orthorhombic rubidium permanganate (RbMnO₄) (Pnma); HSE; formation enthalpy -1.08 eV/atom
triclinic Y₆NiI₁₀ (P1̄), Ti substitutional on Y (Ti_Y) (site 1 of 3), 1 in every 12 substituted; HSE (remark: doubtful: it includes the strain energy of another functional's geometry); substitutional energy 1.63 eV
CsLiPbSe2 (C2/m); GGA-PBEsol (remark: without LO-TO splitting); maximum zone-center phonon frequency (no LO-TO splitting) 334 cm⁻¹
ferroelectric LiTaO3 (R3c), Ru substituting for Li, 1 in 8; optB88-vdW (remark: doubtful: it includes the strain energy of another functional's geometry); substitutional energy 5.68 eV
tetragonal Ti₂WAl (P4/mmm); PET-MAD-S 1.6 (machine-learned potential); C44 71.97 GPa; Poisson's ratio (Hill) 0.314; longitudinal wave velocity of the polycrystalline aggregate 5.263 km/s; speed of sound (shear waves, polycrystal) 2.740 km/s; Debye temperature from elastic constants 361.8 K
monoclinic ordered AlAs₀.₇₅Sb₀.₂₅ (Cm), S substitutional on As (S_As) (site 3 of 4), 1 in every 12 substituted; HSE; substitutional energy 0.60 eV
orthorhombic Hf₃AlC (Cmcm), N substitutional on C (N_C), 1 in every 6 substituted; BEEF-vdW; density of states within about 0.4 eV of the Fermi energy 0.554 states/eV per atom
hexagonal Fe₃As (P6₃/mmc); HSE; density of states within about 0.2 eV of the Fermi energy 0.235 states/eV per atom; spin polarization around the Fermi energy -16.60 %; maximum local spin moment 2.881 μB